DFT results

According to HSE, F-for-N substitution in a monoclinic HfO$_{2}$(010) stack with TiN(001) electrodes on both sides and 7.5 extra O per nm² (outermost electrode layer at interface 1, site coordinated by 5 Ti, 9.4×10¹³ cm⁻²) (remark: one site in one model; includes a wider rearrangement of the stack; only its sign was checked against measurements) has a shift in electron barrier height (positive if the EWF increases) of 0.06 eV.
At the HSE level, Al-for-N substitution in the TiN(001)/a-Ta$_{2}$O$_{5}$/TiN(001) stack (excess O: 5.2 nm⁻²) (1.5 Å off the electrode's outermost plane at interface 1, site: 5 Ti, 8.6×10¹³ per cm²) (remark: one site in one model; the defect moves or rebonds away from this site; includes a wider rearrangement of the stack; only its sign was checked against measurements) shows a shift in electron barrier height (positive if the EWF increases) of -0.57 eV.